DFT results

Q: What does DFT-PBE give for an isolated sheet of NiOCl (remark: doubtful)?
A: The E$_{vac}$ − E$_{F}$ is 6.12 eV.

Task: estimate the RPBE result for an isolated sheet of SnNbS$_{4}$.
Answer: E$_{vac}$ − E$_{F}$ 5.58 eV

Q: What does DFT (r2SCAN) give for an isolated sheet of SnVS$_{4}$?
A: The E$_{vac}$ − E$_{F}$ is 6.25 eV.

Q: What does hybrid DFT (HSE06) give for a sheet of NaGaSSe (remark: doubtful: this k-mesh is coarse for a metal)?
A: The E$_{vac}$ − E$_{F}$ is 6.09 eV.